| compound | system | theory | remark | 150 °C rate constant for desorption as the intact molecule, as log10(k/s⁻¹) | 250 °C rate constant for desorption as the intact molecule, as log10(k/s⁻¹) |
|---|---|---|---|---|---|
| amorphous SiO2 with 4.1 OH per nm² | tetrakis(dimethylamido)molybdenum adsorbed on a full inhibitor layer of (dimethylamino)trimethylsilane (bound by SiMe3(NMe2) + H* → SiC3H9* + C2H7N; 2.8 per nm²), 1.45 nm² cell | transition-state theory on optB88-vdW//r²SCAN+rVV10 | not checked against measurements; one patch of a glass that a learned potential made; the slab has a lower form; with estimated vibrations | 10.8 | 12.3 |